DFT results

B3 AlP by GFN1-xTB (tight binding) => Hill shear modulus 37.81 GPa, E_Hill 95.89 GPa, second-order elastic constant C11 102.2 GPa, second-order elastic constant C12 52.24 GPa, second-order elastic constant C44 49.95 GPa, Poisson's ratio (Hill) 0.268
ordered Ga0.5Al0.5N (P3m1), biaxial ε∥ = -0.75%, (11-20) plane by LDA => electron effective mass 0.25 m_0
InGa2Al3N6 (P3m1), biaxial ε∥ = -0.8%, (10-10) plane by PBE (remark: without LO-TO splitting) => ω_max(Γ) 809 cm-1
α-NaVO3 (C2/c), +1% biaxial strain in the (100) plane, other dimensions held by PBEsol => mean nearest-neighbour (NN) spacing 1.819 Å, shortest center-to-vertex distance in the O coordination polyhedron 1.643 Å, first-shell O bond distance (max.) 1.804 Å